DFT results

Formula	System	Theory	Shortest bond length between an Cl atom of the adsorbate and an In atom of the surface [Å]	Shortest bond length between an Zn atom of the adsorbate and an O atom of the surface [Å]	Largest change in zinc-chlorine bond length on adsorption [Å]
ZnCl2 adsorbed on bare bixbyite In2O3(111)	coverage 0.56 per nm², intact	r2SCAN+rVV10	2.69	1.85	0.368